Calculated properties

compound  space group  system  functional  result
Al3 Ti1  I4/mmm  slip on (112) with slip vector [1-10], interplanar spacing 2.29 Å at the slip plane  r2SCAN  slip vector length 5.410 Å
ordered Hf0.5Zr0.5O2  Pc  O vacancy (V_O), polar orthorhombic phase, Hf and Zr in alternate (001) planes, charge +1, spin 1/2, on the O site with 1 Hf and 2 Zr at a mean 2.11 Å, about C1 symmetry, nucleus: O with 2 Zr at 2.11 to 2.36 Å and 2 Hf at 2.18 to 2.19 Å, 4.5 Å from the atom with the most spin  HSE06  isotropic ¹⁷O hyperfine coupling a -10.3 MHz; axial ¹⁷O hyperfine coupling b (A∥ = a + 2b) -3.83 MHz; quadrupole coupling eQVzz/h of ¹⁷O -0.87 MHz; field-gradient asymmetry η 0.88; net spin on the atom (in its Voronoi cell) 0.061 electrons; net s spin on the atom (in its PAW sphere) 0.001 electrons